Calculated properties

Compound  Case  Method  Result
bare GaN(10-10)  surface Ga atom (bonded to 3 N, and to O of the adsorbate; 0.1 Å below the adsorbate-free surface's top heavy atom) beside intact adsorbed Mo(CO)6, coverage 1.01 per nm²  r2SCAN on r2SCAN+rVV10 geometries  ground-state Bader charge of Ga 1.65 e; q<sub>Bader</sub>(Ga) with the core hole (hole charge included) 1.95 e
GaP  Zn-Te pair (Zn<sub>Ga</sub>–Te<sub>P</sub>), charge 0, atom: Ga with 3 P at 2.34 Å and 1 Te at 2.61 Å, 2.6 Å from the defect  r2SCAN  ground-state Bader charge of Ga 0.76 e; shift in the QTAIM atomic charge of Ga from its value in the defect-free crystal -0.04 e